With r2SCAN on r2SCAN+rVV10 geometries, we obtain for a C atom (in C6H10; bonded to 3 H and C; one of 2 alike) of reacted 3-hexyne (turned into C7H13 (with CH3 from the slab, on Si)) on OSiMe3- and OH-terminated amorphous SiO2 (2.1 and 2.1 per nm², respectively) (areal coverage of 0.69 per square nanometer) (remark: one small patch, and a learned potential made the glass; the surface is metastable, as it has a lower form; other products may be lower) a ground-state QTAIM charge of C of 0.11 e, a Bader charge on C in the core-hole state, including the charge of the hole of -1.07 e, an adsorbate Bader electron gain in the core-hole state (overstates charge transfer) of 0.16 and a spread of initial-state C 1s binding-energy shifts over like sites (maximum minus minimum) of 0.06 eV. With r2SCAN on r2SCAN+rVV10 geometries, we obtain for a C atom (in C9H17N2Zr; bonded to H, 2 C and Zr; one of 5 alike) of the adsorbed product of the step O-H* + ZrCp(NMe2)3 → O-Zr(C5H5)(NMe2)2* + HNMe2 on hydroxylated (0001) surface of α-Al2O3 with OH coverages of 5.1 nm⁻² (terminal) and 5.1 nm⁻² (bridging) (areal coverage of 0.73 per square nanometer) (remark: the product may have lower forms) a ground-state QTAIM charge of C of -0.20 e, a Bader charge on C in the core-hole state, including the charge of the hole of -1.29 e, an adsorbate Bader electron gain in the core-hole state (overstates charge transfer) of 0.08 and a spread of initial-state C 1s binding-energy shifts over like sites (maximum minus minimum) of 0.17 eV.